[SCAN] α-cristobalite silica (space group P4_12_12, tetragonal), (001) facet, thickness t = 7.1 Å: ionization energy = 8.49 eV; vs experiment: SiO2 (amorphous): ionisation energy = 9.4 eV
[PBEsol] YSc3AlInN6 (space group Pmm2): mean distance from Al to its 6 nearest neighbours = 2.220 Å
[PBEsol] CoCu4, (100) film, about 7 Å thick ({211} on the underlying cubic axes), with Ru for the outermost Cu: work function = 4.96 eV
[HSE06@PBE] Lu2O3 (space group R-3c): calculated band gap = 6.25 eV; vs experiment: Lu2O3 (Ia-3): band gap = 5.5 eV
[PBEsol] CrB, (001) film, about 9 Å thick: density of states within about 0.2 eV of the Fermi level = 0.757 states/eV per atom, spin polarisation near the Fermi level = 14.20 %, largest spin moment on one atom = 1.216 μB
[PBE] HfRu2Si2Sr (space group P4mm, tetragonal), neutral Si-on-Ru antisite defect, supercell size: 24 atoms: mean outward shift of the defect site's first shell of neighbours = -0.009 Å, largest shift of a host atom = 0.166 Å
[r2SCAN] tetragonal copper cadmium germanium selenide, (100) facet, thickness t = 11.5 Å: calculated smallest direct gap = 0.977 eV; vs experiment: bulk Cu2CdGeSe4 (α, stannite type, I-42m): band gap = 1.2 eV
[PBE] Ge2PdRu (space group P2_1, monoclinic) (remark: doubtful): density of states within about 0.2 eV of the Fermi level = 0.170 states/eV per atom